Simulation summary

HSE06 run on carbon at an interstitial site near the interface of nitrided SiO2 with the polar basal faces of 4H-SiC, 0.6 Å into the amorphous SiO2 from interface 2, the C face, (000-1), of 4H-SiC against nitrided SiO2, bonded to 1 C + 3 Si at charge +2, bonded to 1 C + 2 Si at charge -4 (remark: one site in one model; one charge is only metastable; includes a wider rearrangement of the stack; its rebonding leaves an atom further out short of a bond; the defect moves or rebonds away from this site; this method missed its lab check) finished: -1/-2 CTL referenced to the 4H-SiC VBM = 3.87 eV, ε(-1/-2) relative to the conduction band minimum of 4H-SiC, measured downward = -0.73 eV, (-1/-2) charge transition level above the VBM of amorphous SiO2 = 6.14 eV, (-1/-2) charge transition level below the CBM of amorphous SiO2 = 1.33 eV